At the HSE06 level, Sc3YSb4 in Cmmm, #65 shows a density of states N(E) averaged over approximately EF ± 0.4 eV of 0.108 states/eV per atom.
At the PBEsol level, Ge_{Si}× in ordered Sn0.5Ge0.25Si0.25 in P63mc, #186 (32-atom cell) shows a density of states N(E) averaged over approximately EF ± 0.4 eV of 0.240 states/eV per atom.
At the HISS level, TiMo5Pt2 in P-4m2 shows a density of states N(E) averaged over approximately EF ± 0.4 eV of 0.754 states/eV per atom.
According to HSE06, Pd_{Pt} in Cr3Si-type PtMo3 (1 in 8) has a density of states N(E) averaged over approximately EF ± 0.4 eV of 0.784 states/eV per atom.